DFT results

TiSi on GaSb(001) was studied in r2SCAN, where its energy per unit interface area equals 1.16 J/m2.